Computed values

Within PBE, CuPt-ordered Ga2AsSb (P = 3 GPa) is found to have a mean atomic volume of 25.6 Å^3/atom.

Within LAK, AgInSeS in I2_12_12_1, no. 24 is found to have a calculated minimum direct band gap of 0.947 eV.